With r2SCAN+U, we obtain for FeMg3Ca4Si8O24 (space group P1) a compression modulus of 115 GPa.
Calculations on MnSr3AsF5 (space group P63mc) with r2SCAN+U yield a compression modulus of 64 GPa.
With r2SCAN+U, we obtain for vanadium molybdenum oxide (V3MoO6) (space group R3) a compression modulus of 216 GPa.
Calculations on lithium cobalt nickel hydride (LiCo3Ni4H2) (space group P-3m1) with DFT (r2SCAN) yield a compression modulus of 173 GPa.
Calculations on RuO(PO4) (space group C2/c) with DFT (r2SCAN) yield a compression modulus of 92 GPa.
Calculations on Sb2Po2Te (space group R-3m) with r2SCAN+rVV10 yield a compression modulus of 36 GPa.
Calculations on aluminum vanadium oxide (Al2VO4) (space group Pma2) with r2SCAN+U yield a compression modulus of 214 GPa.
Calculations on Au3BO4 (space group C2) with DFT (r2SCAN) yield a compression modulus of 96 GPa.
Calculations on delafossite CuLaO2 with r2SCAN+U+rVV10 yield a compression modulus of 110 GPa. Experiment gives CuLaO2 (R-3m) a bulk modulus of 154 GPa (delafossite, powder, 298 K, 3rd-order Birch-Murnaghan fit, high-pressure XRD).
With DFT (r2SCAN), we obtain for strontium magnesium palladium silicide (Sr4MgPdSi2) (space group I4/mcm) a compression modulus of 42 GPa.
With DFT (r2SCAN), we obtain for VCr3Mn (space group Cmmm) a compression modulus of 104 GPa.
With DFT (r2SCAN), we obtain for lanthanum gallium phosphide (La3Ga2P) (space group Cmmm) a compression modulus of 60 GPa.
With DFT (r2SCAN), we obtain for ZrReO4 (space group I41md) a compression modulus of 236 GPa.
With DFT (r2SCAN), we obtain for barium beryllium silicide (Ba4Be3Si20) (space group Pm-3n) a compression modulus of 78 GPa.
Calculations on VSBr (space group P21/m) with r2SCAN+rVV10 yield a compression modulus of 31 GPa.
Calculations on aluminum sulfide (Al2S3) (space group I41/amd) with DFT (r2SCAN) yield a compression modulus of 79 GPa.
With DFT (r2SCAN), we obtain for cubic perovskite SrCrO3 (space group Pm-3m) (no spin) a compression modulus of 207 GPa. When SrCrO3 (perovskite, Pm-3m) is measured, the bulk modulus is 178 GPa (298 K, high-pressure x-ray diffraction).
With r2SCAN+rVV10, we obtain for YMoB4 (space group Pbam) a compression modulus of 224 GPa.
With r2SCAN+U, we obtain for Fe2TiO5 (space group C2/c) a compression modulus of 205 GPa.
With r2SCAN+rVV10, we obtain for indium bismuth antimonide (In4BiSb3) (space group P2/m) a compression modulus of 22 GPa.
With DFT (r2SCAN), we obtain for strontium erbium ruthenium oxide (Sr3Er2Ru12O36) (space group P-3m1) a compression modulus of 111 GPa.
Calculations on cadmium thallium arsenide (CdTlAs) (space group R-3m) with DFT (r2SCAN) yield a compression modulus of 25 GPa.
Calculations on Mg2BiI (space group I-42d) with r2SCAN+rVV10 yield a compression modulus of 25 GPa.
Calculations on VNbSiO5 (space group C2/c) with r2SCAN+U yield a compression modulus of 177 GPa.